Calculated properties

crystal, symmetry, case, method, remark, result
"indium-doped GeO2 containing 5 mol% SnO2, with a dopant concentration of 10^15 cm⁻³, after growth in 10^−1 bar of hydrogen at 800 °C and anion share 1 followed by annealing at 750 °C", -, -, VASP (PBEsol with hybrid band edges), "hydrogen from H2 or its compound with the anion, whichever gives it the lower chemical potential", EA − EV 0.118 eV
Al1 Ba2 K1 Te4, #121, -, r2SCAN+rVV10, -, E_f -1.47 eV atom⁻¹
Ru2 Sb1 Zr1, #139, (100) surface, DFT (r2SCAN), -, surface energy γ 1.22 J m⁻²
Gd1 Ru3 Si2, #191, -, DFT (r2SCAN), -, mean atomic volume 16.1 A^3/atom
Al1 Pd1 Tb1, #189, -, DFT (r2SCAN), -, density ρ 8.16 g/cm³; decomposition energy (negative if stable) 11 meV atom⁻¹; DOS at the Fermi level 0.64 per eV per atom
F3 N1 Sc2, #224, -, DFT (r2SCAN), -, density ρ 4.00 g/cm³; decomposition energy (negative if stable) 350 meV atom⁻¹; E_coh 5.79 eV atom⁻¹
Cs2S2O3·H2O, C2/m, -, r2SCAN+rVV10, -, magnetization M 0.00 Bohr magnetons per atom
La/Si(3 ML)/GaP(110), -, -, DFT (PBEsol), -, log₁₀(midgap DOS) 13.49 per eV and cm²; separation work 2.80 J m⁻²
ReMn2Rh3, P4/mmm, (001) surface, "PET-MAD, on a structure that it relaxed and DFT didn't", -, N adsorption energy from a machine-learned potential (structure relaxed with the same potential) -2.61 eV; O adsorption energy from a machine-learned potential (structure relaxed with the same potential) -1.60 eV; E_ads(N) − E_ads(O) (MLIP relaxation and energies) -1.02 eV
⅔ H + ⅓ I on Si(111) at +0.5% strain, -, -, DFT (PBEsol), counted from the hydrogen-terminated face, Δ(surface stress) 0.0989 N/m
Ge3 Rh1 Sr1, #107, -, DFT (r2SCAN), -, density ρ 6.75 g/cm³; decomposition energy (negative if stable) -7 meV atom⁻¹; E_coh 4.38 eV atom⁻¹; DOS at the Fermi level 0.33 per eV per atom
Bi in Ag at 350 °C and +0.4 GPa, -, -, VASP (PBE), positive pressure is hydrostatic tension, binding energy between a solute atom and a vacancy 0.277 eV; solute relaxation volume (ΔV_rel) 13.3 Å3; attempt frequency ν0 1.73 THz; base-10 logarithm of the solute diffusivity D in cm²/s -11.34
Ca2 In1 N1, #63, (150) surface, r2SCAN+rVV10, -, workfunction 3.03 eV
Mg4 O12 Pb3 Ti1, #1, -, hybrid DFT (HSE06), -, calculated E_gap 2.72 eV
strontium nickel tungstate, #87, -, r2SCAN+U, -, E_f -2.63 eV atom⁻¹
Cl4 Cu2 Zn1, #227, -, DFT (r2SCAN), -, magnetization M 0.00 Bohr magnetons per atom
Cr1 O9 S1 U1, #14, -, r2SCAN+rVV10, -, E_f -2.09 eV atom⁻¹
"layer of germanium 60 nm thick, doped with 2×10¹⁹ cm⁻³ phosphorus on a substrate with 1×10¹⁶ cm⁻³ gallium and heat-treated at 633 °C for 27 s", -, -, "r2SCAN solubilities by mass action, with pair-diffusion equations", -, active doping level at the surface 1.93 10¹⁹ cm⁻³
thorium nitride fluoride, #166, (0001) surface, DFT (r2SCAN), -, VBM depth below vacuum 4.22 eV
Cl1 O2 Sr1 Y1, #63, -, r2SCAN+rVV10, -, E_f -3.25 eV atom⁻¹
Eu1 F1 S1, #129, -, DFT (r2SCAN), -, mean atomic volume 17.7 A^3/atom
"MgO: MgO with 4 H added and 1 Mg removed, in charge state +2, structure 238b28", -, -, our DFT code (PBEsol), -, E − E_start -0.81 eV
H4 Ra1 Rb2, #122, -, DFT (r2SCAN), -, density ρ 4.22 g/cm³; decomposition energy (negative if stable) 21 meV atom⁻¹; E_coh 2.11 eV atom⁻¹
Ga2 O5 Se1 Sr3, #123, -, DFT (r2SCAN), -, E_f -2.50 eV atom⁻¹